First-principles data

A surface Al atom (bonded to 3 N, and to N of the adsorbate; 0.1 Å above the adsorbate-free surface's top heavy atom; one of 3 alike) beside reacted W(NtBu)2(NMe2)2 (split into C10H24N3W (on Al and N) and C2H6N (on Al)) on AlN(10-10) (clean surface) (coverage 0.59 per nm²) was studied in r²SCAN ΔSCF on r²SCAN+rVV10 geometries (remark: its lab check passed, but had no case like this; other products may be lower), where its Al 2p3/2 core-level shift with respect to the substrate line equals 0.10 eV, its initial-state component of the Al 2p3/2 binding energy shift with respect to the substrate line equals 0.09 eV and its final-state relaxation term in BE(Al 2p3/2) − BE(substrate Al 2p3/2) equals 0.01 eV.
Within PBEsol ΔSCF on r²SCAN+rVV10 geometries, an Al atom (in AlBr; bonded to Br, and to 3 O of the surface) of the adsorbed product of the step O-H* + O-AlBr2* → (O)2AlBr* + HBr (earlier: AlBr3 monomer binds at O-H and loses Br as HBr) on amorphous SiO2 with 4.1 OH per nm² (coverage 0.69 per nm²) (remark: not checked against measurements; one small patch, and a learned potential made the glass; the surface is metastable, as it has a lower form; the product may have lower forms) is found to have an aluminum 2p3/2 core-electron binding energy shift (ΔCEBE) from Al bonded to 3 Br in gaseous AlBr3 of -1.38 eV.
Within PBEsol ΔSCF on r²SCAN+rVV10 geometries, a surface Al atom (bonded to 5 O, and to F of the adsorbate; 0.9 Å below the adsorbate-free surface's top heavy atom) beside intact adsorbed WF6 on bare, unpassivated amorphous Al2O3 (coverage 0.90 per nm²) (remark: its lab check passed, but had no case like this; one small patch, and a learned potential made the glass; partly dissociated, with a bond stretched by over 18%; at best metastable, as a reacted form is lower) is found to have an Al 2p3/2 core-level shift with respect to the substrate line of 0.30 eV.